Simulation summary

r2SCAN+D3(BJ) gives TaZr$_{3}$S$_{8}$ [P2/m, no. 10] a ⟨d$_{NN}$⟩ (S site, 3-fold coordination) of 2.538 Å.

PBE+D3(BJ) predicts that SnTaS$_{4}$ [P2/m, no. 10] has a ⟨d$_{NN}$⟩ (S site, 3-fold coordination) of 2.543 Å.